rutile SnO2 (P42/mnm), N substituting for O, under +3% of biaxial strain in the (001) plane, 12.5% N by r2SCAN → net spin magnetic moment per cell 1 μB, largest local spin magnetic moment μ_spin 0.632 μB
cubic PdSi (001) surface (P2_13, cubic), t_film = 7.3 Å by PBEsol → vacuum work function 4.67 eV
trigonal Ge3C (P3m1, trigonal), Bi substitutional on Ge (site 6 of 6), substitution level 1/24 by PET-MAD-S 1.6 (machine-learned potential) → ΔE_sub 2.11 eV
trigonal In6N2As3Sb (P3m1, trigonal), neutral N vacancy (site 2 of 2), 36-site supercell, all Δμ = 0 relative to the elemental phases by LDA → formation energy -0.41 eV
zinc-blende InBi (110) surface, t_film = 14.5 Å by PBE → vacuum work function 4.13 eV
α-PbO2-type MgH2, neutral Mg vacancy, 24-atom host supercell by HSE06 → computed largest spacing between adjacent energy levels near the Fermi level 4.070 eV, computed gap between the highest occupied and lowest unoccupied levels 4.070 eV
cubic Bi13O20 (I23, cubic) by PBE (remark: doubtful) → electronic density of states near the Fermi level (within about 0.4 eV) 0.086 states/eV per atom
CoFe, (11-20)-oriented film, thickness ~9 Å, Ti replacing the outermost Fe atoms by PBE (remark: doubtful: the cells may differ in a second way, such as a distortion that only some of them made, so their differences needn't come from the stated change) → electronic density of states near the Fermi level (within about 0.2 eV) 1.149 states/eV per atom, spin polarisation in the vicinity of the Fermi level -60.29 %, largest local spin magnetic moment μ_spin 2.689 μB
hexagonal LiI (10-10) surface (P6_3mc, hexagonal), t_film = 15.8 Å by TPSS → ionization energy 6.65 eV [experimental value: LiI (Fm-3m): ionisation energy 7.3 eV (photoemission threshold)]
monoclinic Y3ScSi6N8O6 (Cm, monoclinic) by MACE-MPA-0 (machine-learned potential) → heat of formation -2.15 eV/atom
orthorhombic SiGe (001) surface (Pmma, orthorhombic), H-passivated thin film, t = 22.4 Å by vdW-DF2 → ionization energy 4.92 eV
tetragonal Ni2Cu (100) surface (I4/mmm, tetragonal), t_film = 3.7 Å by PBEsol → average nearest-neighbour interatomic distance 2.351 Å, distance between the top and bottom atomic planes of the slab 2.484 Å, shortest nearest-neighbor distance 2.250 Å
CdSnSb2 (P3m1), (11-20) surface, 4.6 Å film by PET-OMat-S (machine-learned potential) → surface energy per unit area 0.27 J m-2
rutile TiO2 (100) surface, t_film = 9.2 Å by PBE → electron affinity χ 5.31 eV [experimental value: TiO2 (rutile, P42/mnm): electron affinity 4 eV (single crystal, derived from Au barrier height, assuming effective mass 9 m0, Au Schottky barrier)]
rhombohedral Pb4SnS2Te3 (R-3m, rhombohedral) by r2SCAN → heat of formation -0.49 eV/atom
Ge2TeSe (R3m), (11-20) surface, 10.1 Å film by PBE → electron affinity χ 4.30 eV